DFT results

Crystal & Symmetry & System & Functional & Remark & Result \\
\hline
MgCdS2 & Cm & - & vdW-DF-cx & - & volume 24 Å³ per atom \\
Al12NbTiW2 & No. 47 & neutral W_Al (site 1 of 6), 32-atom cell, μ_i = μ_i(pure element) & MS-B86bl & doubtful: it includes the strain energy of another functional's geometry & defect formation enthalpy ΔH_f 1.1 eV \\
AsB2P & No. 8 & S_P, in-plane biaxial strain of +1.2%, (10-10) orientation (pseudocubic {211}), 1-in-9 substitution & PBEsol & - & lattice parameter along the a axis 5.663 Å; b lattice parameter 3.327 Å; lattice constant c 5.752 Å; average distance from the impurity site to the 4 nearest atoms 2.029 Å; ΔV_atom/V_atom -0.211 % \\
Mn5Si(10-10) slab & No. 189 & film 7.3 angstroms in thickness & PET-OMat-S (machine-learned potential) & - & surface energy 2.7 J/m² \\
IrNiSi & No. 216 & - & v2-sregTM & - & density of states within about 0.2 eV of the Fermi energy 0.409 states/eV per atom; Fermi-surface average of v_F 7.070 10⁵ m/s \\
Cd4HgO5(100) slab & No. 12 & film 19.3 angstroms in thickness & LDA & - & density of states within about 0.2 eV of the Fermi energy 0.109 states/eV per atom \\
Mo3NbSe6Te2 & No. 1 & Sb_Se (site 1 of 6), 1/12 substitution & OFR2 & doubtful: the average over energy may be far from the value at the Fermi level itself, and can even change the other way & density of states within about 0.4 eV of the Fermi energy 0.463 states/eV per atom \\
Co3Fe2Mn(010) slab & No. 65 & film 8.0 angstroms in thickness & PBEsol & - & surface energy 2.6 J/m² \\
O6Pb3Sn(11-20) slab & No. 148 & film 11.9 angstroms in thickness & HSE06 & - & calculated direct band gap 1.933 eV \\
Ge2N8Si3Zr & No. 44 & neutral Va_Ge, 28 atoms per supercell & r2SCAN & - & average nearest-neighbor outward relaxation at the defect site 0.114 Å; max. displacement of host atoms 0.212 Å \\
Nb14PtRu & No. 65 & neutral Va_Nb (site 4 of 6), 32-atom cell, μ_i = μ_i(pure element) & PBEsol & - & defect formation enthalpy ΔH_f 2.8 eV \\
CrO5P & No. 9 & neutral Va_O (site 1 of 5), 28-atom cell, μ_i = μ_i(pure element) & PBEsol & - & defect formation enthalpy ΔH_f 3.5 eV \\
ScPd9Ag2 & P4/mmm & Au substituting for Ag, 1 in 8 & HSE06 & doubtful: it includes the strain energy of another functional's geometry & substitutional energy -0.1 eV \\
Ga2SeTe & No. 12 & nanosheet, 3-layer stack & MS0 & - & IP 5.2 eV \\
Zr2NbPt9 & P4/mmm & neutral C interstitial, 24-atom cell & r2SCAN & doubtful: the average over energy may be far from the value at the Fermi level itself, and can even change the other way & density of states within about 0.4 eV of the Fermi energy 0.417 states/eV per atom \\
GeLaNi(11-20) slab & No. 194 & film 4.1 angstroms in thickness & r2SCAN & - & density of states within about 0.2 eV of the Fermi energy 1.438 states/eV per atom \\
CaHfCu4Al2 & P-6m2 & W substituting for Hf, 1 in 4 & HSE06 & - & substitutional energy 2.3 eV \\
La3O6Sc & No. 148 & neutral Va_O (next to 1 Sc), 40-atom cell, μ_i = μ_i(pure element) & r2SCAN+D3(BJ)-ATM & - & defect formation enthalpy ΔH_f 7.1 eV \\
BaPdRhSb2(100) slab & No. 129 & film 4.7 angstroms in thickness & r2SCAN & - & surface energy 0.6 J/m² \\
La2MgSn9 & No. 123 & neutral Va_Sn (site 2 of 4), 24-atom cell, μ_i = μ_i(pure element) & PBEsol & - & defect formation enthalpy ΔH_f 1.2 eV \\
FeSb2Se4 & No. 2 & As_Se (site 2 of 4), 1/16 substitution & PBEsol+DMFT & not the ground state & largest long-lived d-shell local moment in the paramagnetic state 3.029 μ_B; largest instantaneous d-electron local moment 3.133 μ_B \\
Mg2TiSn & P4/mmm & Pb substituting for Mg, 1 in 16 & r2SCAN & - & density of states within about 0.4 eV of the Fermi energy 0.623 states/eV per atom \\
InIr2Nb2 & No. 127 & - & PET-OMat-S (machine-learned potential) & - & volume 18 Å³ per atom \\
CaSb2 & No. 70 & Bi_Sb (next to 4 Ca and 8 Sb), 1/16 substitution & PBEsol & doubtful & density of states within about 0.4 eV of the Fermi energy 0.323 states/eV per atom \\